DFT results

formula & space group & method & result \\
\hline
rhombohedral PdPt4Zn2 & R-3m & r2SCAN & maximum ρλ over the transport axes 30.1 ×10⁻¹⁶ Ω m² \\
tetragonal BaAu4Al8Si & I4/mmm & r2SCAN & maximum ρλ over the transport axes 67.4 ×10⁻¹⁶ Ω m² \\
monoclinic In5Sn2 & C2/m & r2SCAN & maximum ρλ over the transport axes 10.0 ×10⁻¹⁶ Ω m² \\
PdTe2 & C2/m & r2SCAN+rVV10 & maximum ρλ over the transport axes 27.2 ×10⁻¹⁶ Ω m² \\
tetragonal Sr2SnSb2 & P4/mbm & r2SCAN+rVV10 & maximum ρλ over the transport axes 26.6 ×10⁻¹⁶ Ω m² \\
tetragonal SrCaIr2N2 & P-4m2 & r2SCAN & maximum ρλ over the transport axes 171 ×10⁻¹⁶ Ω m² \\
orthorhombic CaIrGa4 & Pmma & r2SCAN & maximum ρλ over the transport axes 33.0 ×10⁻¹⁶ Ω m² \\
orthorhombic LaYAg & Cmcm & r2SCAN & maximum ρλ over the transport axes 29.9 ×10⁻¹⁶ Ω m² \\
FeCoRh6 & P4/mmm & r2SCAN & maximum ρλ over the transport axes 7.99 ×10⁻¹⁶ Ω m²; spin polarization of the current 20 % \\
Ba3IrZn2 & Pnma & r2SCAN & maximum ρλ over the transport axes 52.3 ×10⁻¹⁶ Ω m² \\
Zr2CuGa2 & P4/mbm & r2SCAN & maximum ρλ over the transport axes 38.0 ×10⁻¹⁶ Ω m² \\
hexagonal Au2Ga2Sn & P63/mmc & r2SCAN & maximum ρλ over the transport axes 24.4 ×10⁻¹⁶ Ω m² \\